Calculated properties

| crystal | symmetry | system | method | remark | result |
|---|---|---|---|---|---|
| Mo3W5 | C2 | - | HSE06 | - | calculated band-gap energy 0.00 eV |
| Mo2RuRh3Si2 | I4mm | [110] axis strained uniaxially by -0.8% | HSE06 | - | mean density of states in a window of roughly ±0.2 eV centred on E_F 0.305 states/eV per atom |
| RuNiRh | I4mm | - | SevenNet-0 (machine-learned potential) | - | E_f 0.04 eV atom⁻¹ |
| LiNi | R-3m | - | MS0 | - | cell volume per atom 12.2 Å3/atom |
| hexagonal MgB2 | - | - | HSE06 | - | mean density of states in a window of roughly ±0.4 eV centred on E_F 0.190 states/eV per atom |
| MnAl | Pm-3m | - | SCAN+rVV10 | - | magnetic moment per atom 1.66 Bohr magnetons per atom |
| Mg2Cd5STe6 | R3m | biaxially strained by +1.2% in the (0001) plane | HSE06 | - | cell volume per atom 33.8 Å3/atom |
| MgGaAlSeS2Te | P1 | - | r2SCAN+SOC | - | E_f -1.03 eV atom⁻¹ |
| VSe | P63/mmc | [0001] axis strained uniaxially by -1% | SCAN | not the ground state | magnetic moment per atom 1.50 Bohr magnetons per atom |
| Ti4IrAg | P4/mmm | - | PBEsol | - | electrical resistivity at 300 K 23.2 μΩ cm |
| Th2N2BrCl | P4mm | - | HSEsol | - | calculated band-gap energy 3.62 eV |
| CdZn2SeTe2 | P3m1 | - | Stillinger-Weber (force field) | - | bulk modulus K 55 GPa |